First-principles data

Within rev-vdW-DF2, an interstitial nitrogen impurity just beneath the (111) face of rhodium (least tightly bound of 3 adsorbed N per cell (5.3 per nm²), incorporated at its most favorable site up to 2.15 Å into the slab, with the others kept on the surface) is found to have a lowest of the three vibrational frequencies of N (host atoms fixed) of 546 cm^-1, a N vibrational frequency (second highest of three modes, frozen lattice) of 563 cm^-1 and a highest of three vibrational eigenfrequencies with only the N atom free to move of 768 cm^-1. Within rev-vdW-DF2, an interstitial nitrogen impurity just beneath the (0001) face of ruthenium (least tightly bound of 3 adsorbed N per cell (5.2 per nm²), incorporated at its most favorable site up to 2.15 Å into the slab, with the others kept on the surface) is found to have a lowest of the three vibrational frequencies of N (host atoms fixed) of 567 cm^-1, a N vibrational frequency (second highest of three modes, frozen lattice) of 575 cm^-1 and a highest of three vibrational eigenfrequencies with only the N atom free to move of 784 cm^-1. the TS for inward diffusion of N at Mo(110) (weakest-bound atom of a 10.7 atoms/nm² N adlayer (6 per supercell), between its preferred adsorption site and its preferred subsurface site in the top 2.15 Å, others still adsorbed) was studied in rev-vdW-DF2 (remark: the saddle leads to a state with another adatom moved), where its N vib. freq. (fixed host, lower of 2 modes ⊥ to path) equals 397 cm^-1 and its higher of the two N vibrational frequencies perpendicular to the path (host atoms fixed) equals 643 cm^-1.